Q: What does HSE06 give for Cr incorporated on the B sublattice (Cr_B) in zinc-blende boron nitride (charge -1, spin 2, about Cs symmetry, nucleus: B with 4 N at 1.51 to 1.59 Å, 2.58 Å from the atom with the most spin, mean of 4 alike)?
A: The boron-11 quadrupole coupling constant (QCC) is -0.56 MHz, the nuclear quadrupole coupling asymmetry η is 0.69, the atomic spin population (Voronoi partitioning) is 0.020 electrons, the s-projected spin magnetization within the atom's PAW sphere is 0.002 electrons and the local p-channel spin population (PAW-sphere projection) is 0.005 electrons.